Computed values

crystal & symmetry & system & functional & remark & result & expt. \\
\hline
HfSnS2Te2 & P2/m & sheet, 2 layers & r²SCAN+rVV10 & doubtful & work function Φ 5.47 eV & - \\
KSeO4F & #2 & - & r2SCAN & doubtful: it includes the strain energy of another functional's geometry & enthalpy of formation -0.94 eV per atom & - \\
Nb2Sn(001) slab & #139 & 13.6 Å thick layer & PBEsol & - & work function Φ 3.85 eV & - \\
Hf2CoAu(010) slab & #11 & 6.2 Å thick layer & HSEsol & doubtful: it includes the strain energy of another functional's geometry & surface energy σ 2.23 J m⁻² & - \\
WC-type ZrTe & - & silver atom occupying a zirconium lattice site, sublattice concentration 1/18 & HSE06 & - & substitution energy E_sub 3.03 eV & - \\
TaPdTe2 & P21/c & sheet, 1 layer & rVV10 & - & cleaving energy 0.49 J m⁻² & - \\
YRh2NiSi2 & Imma & Pt substituting for Ni, 1 in 6 & r2SCAN & - & substitution energy E_sub -0.48 eV & - \\
Cr2Rh & #227 & cobalt atom occupying a rhodium lattice site, sublattice concentration 1/8 & r²SCAN-L & - & N(E) within ~0.4 eV of EF 0.908 states/eV per atom & - \\
Hf5CN4 & #139 & - & N12 & - & N(E) within ~0.2 eV of EF 0.280 states/eV per atom & - \\
Fr4Na3LiTe4 & I-42m & - & TASK & - & calculated bandgap 4.12 eV & - \\
LaYS3(001) slab & #11 & 15.6 Å thick layer & HISS & doubtful: it includes the strain energy of another functional's geometry & surface energy σ 0.68 J m⁻² & - \\
Mn4Co5Ni & #123 & iron atom occupying a manganese lattice site (14-fold site), x_Fe = 12.5% & r2SCAN & - & N(E) within ~0.4 eV of EF 0.783 states/eV per atom; degree of spin polarisation around EF 6.83 %; M_tot per cell 40.84 Bohr magnetons; maximum local spin moment 3.304 Bohr magnetons & - \\
CoRhAs2S2 & #4 & - & MACE-MPA-0 (machine-learned potential) & - & S-wave velocity of the polycrystalline material 3.754 km s⁻¹; Debye temperature (elastic) 494.5 K & - \\
Fe6Ga & #166 & - & PBEsol & - & N(E) within ~0.2 eV of EF 1.026 states/eV per atom; degree of spin polarisation around EF 12.13 %; G_VRH 82.87 GPa; Young's modulus (Voigt–Reuss–Hill average) 212.6 GPa; c11 311.8 GPa; c12 97.95 GPa & - \\
Y2Pd4Ga3Ge & P-4m2 & neutral Pd vacancy (site 3 of 3), 30-atom cell & r2SCAN & - & average outward displacement of the defect's nearest neighbors -0.235 angstrom; maximum atomic displacement in the host lattice 0.335 angstrom & - \\
Ga3Al2P4Sb & Imm2 & neutral Ga-on-Al antisite (next to 2 P and 2 Sb), 50-atom cell & DD-r²SCANH & - & calculated largest Eg near the Fermi energy 1.625 eV; calculated HOMO-LUMO energy gap ΔEHL 1.625 eV & - \\
BaSi2 & P6/mmm & (10-11) surface, 11.6 Å film & r2SCAN & - & average nearest-neighbor distance 2.703 angstrom; height difference between the highest and lowest nuclei in the film 9.641 angstrom; shortest interatomic distance 2.360 angstrom & - \\
PtAuAgZn & P4mm & - & PBEsol & - & B0 165 GPa & - \\
Nb6Mo5Ge(001) slab & #71 & 13.5 Å thick layer & PBEsol & - & work function Φ 4.78 eV & - \\
MgPtIn & F-43m & (110) surface, 13.4 Å film & PET-OMat-S (machine-learned potential) & - & surface energy σ 0.78 J m⁻² & - \\
FeB-type ZrGe(001) slab & - & 13.4 Å thick layer & HSE06 & - & calculated bandgap 0.00 eV & bulk ZrGe (Pnma): band gap 0 eV (metallic, no gap) \\
ThCuAsO(100) slab & #129 & 3.9 Å thick layer & SG4 & - & surface energy σ 1.27 J m⁻² & - \\
CoNi2Cu(11-20) slab & #166 & 3.7 Å thick layer & LDA & doubtful & work function Φ 4.79 eV & - \\
Ta4CN & C2/m & (010) surface, 9.3 Å film & PBEsol & - & N(E) within ~0.2 eV of EF 0.622 states/eV per atom & - \\
HfTi2Te6 & - & neutral Hf vacancy in a sheet, 36-atom cell, from the pure elements & r2SCAN & - & formation enthalpy 4.91 eV & - \\
La4SnSb2 & #122 & neutral antimony vacancy, periodic cell with 28 atoms & HSEsol & - & N(E) within ~0.4 eV of EF 0.864 states/eV per atom & - \\
ScZrIrAg & #216 & neutral silver on the zirconium site, periodic cell with 32 atoms & mBEEF & - & N(E) within ~0.4 eV of EF 0.634 states/eV per atom & - \\
CuHg2GaTe2S2 & #5 & - & SevenNet-0 (machine-learned potential) & - & B0 44 GPa & - \\
Mg3Pd2In(110) slab & #123 & 8.7 Å thick layer & r2SCAN & - & surface energy σ 1.05 J m⁻² & - \\
Mg4IrCu & #123 & - & optB88-vdW & - & N(E) within ~0.4 eV of EF 0.273 states/eV per atom & - \\
LaPd2GaGe(100) slab & #129 & 6.5 Å thick layer & HSE06 & - & N(E) within ~0.2 eV of EF 0.514 states/eV per atom & - \\
Mo4S2Se5Te & #6 & neutral tellurium on the molybdenum site (next to 2 S, 3 Se and 1 Te), relative to the pure elements, supercell of 24 atoms & vdW-DF3-opt2 & doubtful: it includes the strain energy of another functional's geometry & formation enthalpy 5.22 eV & - \\